DFT results

Sb substituting for Ge (site 3 of 4) in Ge7Si3 in I-4m2 (1 in 21) was studied in optB88-vdW (remark: doubtful: it includes the strain energy of another functional's geometry), where its substitution energy equals 1.09 eV. Within DFT-HSE06, Cu substituting for Zn in SrAu2ZnSn in I-4m2 (1 in 5) is found to have a density of states within about 0.4 eV of the Fermi level of 0.379 states/eV per atom. Within DFT (LDA), the (100) surface of Sc2AlSi2 in P4/mbm (13.1 Å film) is found to have a work function of 3.75 eV. Within DFT-HSE06, a 2D sheet of LiCrBr$_4$ in No. 10 (number of layers: 1) is found to have an electron affinity of 4.97 eV.